DFT results

a learned potential, in random cells that it relaxed and DFT didn't predicts that MgCo<sub>4</sub>F<sub>10</sub> (space group C2, monoclinic) (pair: Co Mg) has a chemical ordering energy from an ML potential on its own optimized structures, without DFT reoptimization of -1 meV/atom.